At the r²SCAN level, Ti4Nb4Mo in I4/mmm shows a ρλ figure of merit along the worst transport axis of 16.1 ×10⁻¹⁶ Ω m².

At the r²SCAN+rVV10 level, TiInTe2 in P-3m1 shows a ρλ figure of merit along the worst transport axis of 38.1 ×10⁻¹⁶ Ω m² and a spin polarization of the current of -24 %.

At the r²SCAN level, Ni2ZrB2 in I4/mmm shows a ρλ figure of merit along the worst transport axis of 13.5 ×10⁻¹⁶ Ω m².

According to r²SCAN+rVV10, SnSbAs in P3m1 has a ρλ figure of merit along the worst transport axis of 7.20 ×10⁻¹⁶ Ω m².